We ran r2SCANh on Ti4Li2O9 (P-3c1, No. 165) and found that its calculated band gap is 4.4 eV.

When Al5Cu3Sc2 (Cmc21, No. 36) is calculated with r²SCAN, the calculated band gap is 0.0 eV.

We ran HSE on Zr3Pb7O20 (Cmmm, No. 65) and found that its calculated band gap is 1.9 eV.

We ran DD-r2SCANH with spin-orbit coupling on HgMg2Te3 (Cc, No. 9) and found that its calculated band gap is 2.2 eV.